gaseous Ga2(dmae)2(Me)4, from the crystal with space group Pna21, hypothetical packing copied from the In analogue | rev-vdW-DF2 | total dipole moment 0.47 D | lowest harmonic vibrational wavenumber 18 cm-1 | mean Ga–O bond distance 2.022 Å | mean Ga–C bond distance 1.980 Å | mean Ga–N bond distance 2.523 Å
gaseous CuCl(PF3), name: chloro(trifluorophosphine)copper | ωB97M-V without VV10//ωB97X-D3(BJ) | total dipole moment 5.17 D